First-principles data

Task: estimate the r2SCAN+rVV10 result for Au3NbTe4 (P2).
Answer: E_form -0.07 eV/atom

Task: estimate the r2SCAN+rVV10 result for silver niobate (AgNbO3) (R3c, rhombohedral).
Answer: E_form -2.13 eV/atom

Task: estimate the r²SCAN result for W7N (C2/m, monoclinic).
Answer: E_form -0.05 eV/atom

Q: What does r2SCAN+rVV10 give for YNa2O2 (P-3m1, trigonal)?
A: The E_form is -2.43 eV/atom.

Task: estimate the r²SCAN result for 9R-Si (R-3m).
Answer: E_form 0.01 eV/atom

Q: What does r²SCAN give for BeSi2S (R3m)?
A: The E_form is -0.34 eV/atom.

Q: What does r²SCAN give for Cu2In3Sn (Pn-3m)?
A: The E_form is -0.05 eV/atom.

Task: estimate the r2SCAN+rVV10 result for SnCdRu4Nb2 (I41/amd, tetragonal).
Answer: E_form -0.30 eV/atom

Task: estimate the r²SCAN result for CoCaSrN2 (C2/m, monoclinic).
Answer: E_form -0.71 eV/atom

Task: estimate the r²SCAN result for AlK6As2 (Ibam, orthorhombic).
Answer: E_form -0.40 eV/atom

Task: estimate the r²SCAN result for Zr2Ta3C4O (R-3m).
Answer: E_form -1.19 eV/atom

Task: estimate the r²SCAN result for GaAlTe3 (Cmc21).
Answer: E_form -0.43 eV/atom